Calculations on a surface N atom (bonded to H and Si, and to Ta of the adsorbate; donating an H bond to N; 0.1 Å above the adsorbate-free surface's top heavy atom) beside intact adsorbed TaCl5 on (0001)-oriented β-Si3N4 with surface concentrations of 6.0 × 10¹⁴ NH2/cm² and 6.0 × 10¹⁴ NH/cm² (0.67 nm⁻² coverage) with PBEsol ΔSCF on r²SCAN+rVV10 geometries (remark: its lab check passed, but had no case like this; a bond of the surface opens) yield a N 1s BE (vs. E_vac of the adsorbate-free surface, one-point calibration to experiment) of 400.58 eV and a XPS chemical shift of N 1s from the substrate component of 0.03 eV.